First-principles data

crystal, case, functional, remark, result
Pd in place of one Al atom in the top plane of the Al-terminated θ-CuAl2(001) surface, Pd relaxes off the site, rev-vdW-DF2, this method missed its lab check on pure metals, "Pd_Al defect formation energy with chemical potentials from solid Pd and solid Al -0.74 eV; E_seg (vs. equivalent site 4.7 Å deep, negative when this site is preferred) 0.06 eV"
unmodified RuO2 (110) surface, "ordered monolayer of the thiol C12H26S (R-SH → RS* + H*, R = dodecyl, H* on a surface anion), 3.4 molecules/nm², 2 per cell", rev-vdW-DF2, "this kind of calculation missed its lab check; r2SCAN+rVV10's magnetism here may be an artefact; such tilts were far too large; without spin, though the layer may be magnetic", mean tilt angle θ of the tails relative to the surface normal 52.5 °